We ran HSE06 on the (10-10) surface of TiMoSi [P-62m] (17.8 Å film) (remark: doubtful: it includes the strain energy of another functional's geometry) and found that its surface formation energy is 2.55 J m⁻².
We ran PET-OMat-S (machine-learned potential) on the (101) surface plane of tetragonal GdNbO4 (9.4 Å thick) and found that its surface formation energy is 0.93 J m⁻².
When the (010) surface of MnFe3Co2 [Cmmm] (6.0 Å film) is calculated with LDA (remark: doubtful: it includes the strain energy of another functional's geometry), the surface formation energy is 3.27 J m⁻².
We ran HSE06 on the (110) surface plane of Sc2Ag3 [I4/mmm] (9.8 Å thick) (remark: doubtful: it includes the strain energy of another functional's geometry) and found that its surface formation energy is 1.18 J m⁻².